First-principles data

bare RuAl(110), surface Al atom (bonded to 6 Ru and 2 Al, and to F of the adsorbate; 0.2 Å above the adsorbate-free surface's top heavy atom; one of 2 alike) beside intact adsorbed TiF4, coverage 1.00 per nm² / PBEsol ΔSCF on r2SCAN+rVV10 geometries (remark: its lab check passed, but had no case like this) / core-level Al 2p3/2 binding-energy shift (relative to the substrate's own line): 0.71 eV